DFT results

Ga2Si4O11 [P-1]
functional: r2SCAN meta-GGA
clamped-ion permittivity ε_∞ computed with the r2SCAN functional: 2.47

BaSn3O4 [P-62c]
functional: r2SCAN meta-GGA
clamped-ion permittivity ε_∞ computed with the r2SCAN functional: 5.65

ZnCN2 [I-4m2]
functional: r2SCAN meta-GGA
clamped-ion permittivity ε_∞ computed with the r2SCAN functional: 3.50

Zn3BeS4 [I-42m]
functional: r2SCAN meta-GGA
clamped-ion permittivity ε_∞ computed with the r2SCAN functional: 5.33